Simulation summary

rutile (TiO2), Pt incorporated on the Ti sublattice / r²SCAN (remark: the spin is unsure) / local magnetic moment on the Pt atom in charge state +1, within its PAW sphere: 0.36 Bohr magnetons / local magnetic moment on the Pt atom in charge state -1, within its PAW sphere: 0.34 Bohr magnetons
cubic Y2O3, interstitial Pt atom / r²SCAN (remark: the spin is unsure; a lower state may be missing) / local magnetic moment on the Pt atom in charge state +3, within its PAW sphere: 0.50 Bohr magnetons / local magnetic moment on the Pt atom in charge state -3, within its PAW sphere: 0.09 Bohr magnetons